Calculated properties

Σ13 (31-40)[0001] symmetric tilt grain boundary in hcp Re / r2SCAN / shortest Re-Re contact: 2.45 angstrom